| compound | space group | case | theory | remark | result |
|---|---|---|---|---|---|
| Ti$_{3}$FeIr$_{2}$ | P4/mmm | (110) slab, 8.2-Å-thick slab | DFT-r2SCAN | doubtful | net magnetization 0.2 μB/atom |
| RuNi2Cu | P-6m2 | - | SevenNet-l3i5 (machine-learned potential) | - | Hill-averaged shear modulus G$_{H}$ 61.17 GPa; aggregate Young's modulus Y (VRH) 168.4 GPa; single-crystal elastic constant C11 314.4 GPa; single-crystal elastic constant C12 198.1 GPa; single-crystal elastic constant C13 153.9 GPa; single-crystal elastic constant C33 407.1 GPa |
| FrLiZnPo$_{2}$ | I$\bar{4}$m2 | (100) slab, 4.6-Å-thick slab | DFT-r2SCAN | - | theoretical direct band gap 1.609 eV |
| ordered NbAs$_{0.5}$P$_{0.5}$ | Imm2 | (010) slab, 10.2-Å-thick slab | rMS-RPBEl | - | E$_{vac}$ − E$_{F}$ 4.4 eV |
| BaZnSe$_{2}$ | Pnma | - | PET-MAD-S 1.6 (machine-learned potential) | - | ΔE$_{f}$ -1.6 eV per atom |
| Sr$_{7}$Ag$_{3}$ | P6$_{3}$mc | Li on the Ag site ($\mathrm{Li_{Ag}}$), 16.7% Li-doped | DFT-r2SCAN | - | a 11.40 Å; lattice constant c 7.388 Å; doped-site bond distance d$_{avg}$, averaged over the 6 nearest neighbours 3.492 Å; relative change in volume per atom 2.414 % |
| Mo$_{2}$P$_{3}$ | P$\bar{6}$m2 | neutral P monovacancy ($\mathrm{V_{P}}$) (4-fold site), 35 atoms per supercell | DFT-r2SCAN | - | electronic DOS in a window of about ±0.4 eV centered on the Fermi energy 0.297 states/eV per atom |
| YbTl$_{3}$ | - | (111) film, thickness ~8 Å, Pb replacing the outermost Tl atoms | DFT-HSE06 | doubtful | E$_{vac}$ − E$_{F}$ 3.8 eV |
| InGaAlAs3 | P3m1 | (11-20) surface, 4.1 Å film | DFT-r2SCAN | - | electron affinity (EA) 3.5 eV |
| Mn$_{3}$Co$_{4}$Si | I4/mmm | Ge on the Si site ($\mathrm{Ge_{Si}}$), sublattice concentration 1/4 | PET-OMat-S (machine-learned potential) | - | substitution energy 0.8 eV |
| Ca3InN3 | Cmcm | (001) surface, 5.0 Å film | DFT-PBEsol | - | surface formation energy 0.6 J/m2 |
| Cs$_{2}$RbAlCl$_{6}$ | Fm$\bar{3}$m | - | DFT-HSE06 | - | theoretical maximum gap around the Fermi energy 5.991 eV; theoretical energy separation between the highest filled and lowest empty states 5.991 eV |